We ran DFT-PBEsol on the cesium lithium cadmium telluride CsLiCdTe2 (space group I-4m2, No. 119) and found that its elastic-constant Debye temperature T_D is 160.3 K. We ran PET-OMAD-S (machine-learned potential) on the cesium tin selenide CsSnSe3 (space group P-1, No. 2) and found that its enthalpy of formation is -0.68 eV/atom. When a sulfur-for-phosphorus substitution (SP) (site 2 of 5) in AlIn6P5Sb2 (space group R3m, No. 160) (x_S = 20%) is calculated with DFT (LDA), the calculated HOMO-LUMO energy gap ΔE_HL is 0.000 eV. When a sheet of SrGe2P2 (space group R-3m, No. 166) (thickness of 2 layers) is calculated with DFT-HSE06, the ionization potential is 4.04 eV. When Cd substituting for In (site 2 of 2) in TlIn4I5 (space group C2/m) (1 in 12) is calculated with r2SCAN+rVV10, the substitution energy E_sub is 0.82 eV. We ran DFT-PBEsol on Mg substituting for Bi (3-fold site) in Bi4As3 (space group R-3m) (1 in 16) (remark: doubtful) and found that its average DOS within approximately ±0.4 eV of the Fermi level is 0.477 states/eV per atom. We ran SevenNet-l3i5 (machine-learned potential) on the (001) surface of magnesium nickel arsenide MgNi4As2 (space group P4_2/mnm, No. 136) (7.3-Å-thick slab) and found that its surface formation energy is 1.19 J m-2. We ran PET-OMat-S (machine-learned potential) on a germanium-for-aluminum substitution (GeAl) in Fe-Ni-Al compound Fe3Ni4Al (space group C2/m, No. 12) (on 1 of 4 sublattice sites) and found that its substitution energy E_sub is 0.63 eV. When the (100) surface of Se (space group Cmcm) (12.4 Å film) is calculated with PBEsol+D3(BJ) (remark: doubtful: it includes the strain energy of another functional's geometry), the surface formation energy is 0.61 J m-2. In the lab, Se (P3121) shows a mean surface energy of 0.291 J/m² (sessile drop). When the Y-Co-In-Ga compound Y2CoInGa (space group Cm, No. 8) is calculated with DFT-PBEsol, the volume is 21.1 A^3/atom. When the barium indium germanide BaIn4Ge2 (space group P4_2/mnm, No. 136) is calculated with PET-OMat-S (machine-learned potential) (remark: doubtful: the cell is unstable against strain in DFT), the elastic constant C11 is 36.83 GPa, the elastic constant C12 is 38.57 GPa, the elastic constant C13 is 30.42 GPa, the elastic constant C33 is 49.92 GPa and the elastic constant C44 is 11.30 GPa. When the (001) surface of Ru-Ir-Ni compound Ru4Ir4Ni (space group I4/mmm, No. 139) (7.5-Å-thick slab) is calculated with optB88-vdW, the calculated bandgap is 0.00 eV. When Hf3Zr2S5Se5 (space group Cm) is calculated with DFT (LDA), the orientationally averaged effective hole mass (harmonic average) is 0.265 m₀. When Li3Al2GaO6 (space group Cm) is calculated with DFT-HSE06, the calculated bandgap is 3.20 eV. When a neutral copper antisite on the molybdenum site (CuMo) (8-fold site) in Nb-Mo-Cu compound Nb5Mo4Cu (space group P4/mmm, No. 123) (40-atom cell, chemical potentials of the pure elements) is calculated with BEEF-vdW (remark: doubtful: it includes the strain energy of another functional's geometry), the E_form is 0.85 eV. When Hf substituting for Zr (site 1 of 2) in Zr3W3C5 (space group Cm) (16.7% Hf) is calculated with DFT-r2SCAN, the average DOS within approximately ±0.4 eV of the Fermi level is 0.356 states/eV per atom. We ran r2SCAN+D3(BJ) on an antimony-for-sulfur substitution (SbS) (site 3 of 5) in hafnium niobium sulfide Hf4NbS10 (space group C2/m, No. 12) (on 1 of 30 sublattice sites) (remark: doubtful: the cells may differ in a second way, such as a distortion that only some of them made, so their differences needn't come from the stated change) and found that its average DOS within approximately ±0.4 eV of the Fermi level is 0.149 states/eV per atom. When the (001) surface of Ba-Pt-Ga compound BaPtGa (space group P2_13, No. 198) (13.6-Å-thick slab) is calculated with DFT-HSE06 (remark: doubtful: it includes the strain energy of another functional's geometry), the surface formation energy is 0.76 J m-2. When Nb3Te4 (space group P63/m) is calculated with r2SCAN+D3(BJ), the average DOS within approximately ±0.4 eV of the Fermi level is 0.401 states/eV per atom. When a neutral Al vacancy (next to 6 Ni) in Hf2Ni3CuAl2 (space group P3m1) (32-atom cell, from the pure elements) is calculated with DFT-r2SCAN, the E_form is 3.56 eV. We ran MS-B86bl on the zirconium titanium niobium iodide ZrTiNb2I12 (space group C2/m, No. 12) and found that its average DOS within approximately ±0.4 eV of the Fermi level is 0.837 states/eV per atom, its spin polarisation in the vicinity of the Fermi level is 21.91 % and its maximum site-projected spin moment is 0.845 μB. When the potassium scandium fluoride K3ScF6 (space group C2/m, No. 12) is calculated with DFT-r2SCAN, the enthalpy of formation is -3.56 eV/atom. When Ga substituting for Si in CaPtSi (space group P213) (1 in 16) is calculated with DFT-r2SCAN (remark: doubtful), the substitution energy E_sub is 0.44 eV. When the (11-20) surface of yttrium carbide Y3C (space group R-3m, No. 166) (8.9-Å-thick slab) is calculated with rMS-RPBEl, the average DOS within approximately ±0.2 eV of the Fermi level is 1.080 states/eV per atom.